Calculated properties

r2SCAN meta-GGA run on hydrogen substituting for oxygen (H_O) in a-InGaZnO₄ at a low density of 4.75 g/cm³ (remark: a learned potential made the glass; not checked against measurements; leaves out levels buried in the valence band; some of its traps are shallow in r2SCAN, and may ionise in a larger cell) finished: site-to-site standard deviation of the filled Kohn-Sham defect level, q = -1 = 0.33 eV
HSE06 hybrid DFT run on amorphous indium gallium zinc oxide (In:Ga:Zn = 4:1:1 in atomic ratio) with interstitial hydrogen (remark: a learned potential made the glass; not checked against measurements; leaves out levels buried in the valence band; some of its traps are shallow in r2SCAN, and may ionise in a larger cell) finished: standard deviation over sites of the filled Kohn-Sham defect level (charge -1, as a hydroxyl beside two trapped electrons) = 0.41 eV